First-principles data

Crystal; Symmetry; Case; Functional; Result
PtPd3Ni4Si8; Pm; -; r2SCAN+SOC; density of states within about 0.4 eV of the Fermi level 0.258 states/eV per atom
Y6In3O2; I4/mmm; (101) facet, 9.1 Å slab; MS1; work function 2.61 eV
Sb6SeTe8; -; neutral point defect V_Te (site 2 of 4) in a sheet, supercell size: 30 atoms; DFT-LDA; electron affinity 4.59 eV
Ge2Si3; C2/c; (110) facet, 9.4 Å thick hydrogen-passivated film; GGA-PBEsol; ionization potential 4.72 eV
SrGeBr4; C2; point defect Li_Ge, substitution level 1/6; HSE; "calculated widest gap near the Fermi level 2.753 eV; calculated gap between filled and empty levels 0.818 eV; net spin moment of the cell 1 μB; largest spin moment on one atom 0.235 μB"
Y3NiGa3Si2; P-62m; (10-10) surface, 17.6 Å film; HSE; density of states within about 0.2 eV of the Fermi level 0.345 states/eV per atom
ZrTi4; I4/m; -; PET-MAD-S 1.6 (machine-learned potential); bulk modulus 78 GPa
FePt3; P4/mmm; point defect Hf_Fe, substitution level 1/8; PBEsol+DMFT; "largest lasting moment of a d shell in the paramagnet 2.943 μB; largest instantaneous moment of a d shell 3.077 μB"
Ba2CaReO6; I4/m; -; WC; density of states within about 0.4 eV of the Fermi level 0.437 states/eV per atom
Ta2NbWS8; Pmm2; -; r2SCAN+rVV10; density of states within about 0.4 eV of the Fermi level 0.501 states/eV per atom
Al5P3As2; C2; (100) facet, 4.4 Å slab; HISS; work function 4.85 eV
Ti2Pd3; Cmcm; (110) facet, 8.9 Å slab; HSE; density of states within about 0.2 eV of the Fermi level 0.564 states/eV per atom
Rh2Zn4GeSi; P-6m2; -; r²SCAN; energy of formation -0.37 eV per atom
Ca2VO4; -; (010) thin film, thickness t ≈ 14 Å (ordered-cell indices), Mg substitution at the outermost Ca sites; r²SCAN; electron affinity 3.46 eV
Pd8AuIn2; Immm; (001) facet, 18.0 Å slab; GGA-PBEsol; calculated band gap 0.00 eV
Ag2CuAsO4; P1; K substituting for Ag (8-fold site), 1 in 10; r²SCAN; "lattice constant a 5.241 Å; lattice constant b 5.096 Å; lattice constant c 5.316 Å; change in volume per atom 1.201 %"